According to DFT-r2SCAN, Ir9O (space group Pmmn, #59) has a ΔEf of 0.01 eV per atom.
According to HSE06+D3, HgCuSeBr (space group Pmma, #51) has a ΔEf of -0.36 eV per atom.
At the DFT-HSE06 level, Be11YbSe12 (space group P31m, #157) shows a ΔEf of -0.96 eV per atom.
At the DFT-r2SCAN level, CaIr2Sn (space group Cmcm) shows a ΔEf of -0.36 eV per atom.
At the DFT-r2SCAN level, Sc7As3Se (space group P4/nmm) shows a ΔEf of -1.23 eV per atom.
According to r2SCAN+rVV10, BeAg2O4 (space group P4/nmm, #129) has a ΔEf of -0.88 eV per atom.
According to DFT-r2SCAN, Ta2Pd2C (space group P-3m1) has a ΔEf of -0.45 eV per atom.
According to DFT-r2SCAN, AlAu2ThSi (space group P4/nmm, #129) has a ΔEf of -0.66 eV per atom.
At the DFT-r2SCAN level, Sc4AsSe3 (space group P-3m1, #164) shows a ΔEf of -1.80 eV per atom.
At the DFT-r2SCAN level, ReCaB4 (space group Pbam, #55) shows a ΔEf of -0.44 eV per atom.
At the DFT-r2SCAN level, CdTa3P2S2 (space group P-62m, #189) shows a ΔEf of -0.98 eV per atom.
At the DFT-r2SCAN level, Au12Cu56Si9 (space group R-3, #148) shows a ΔEf of -0.01 eV per atom.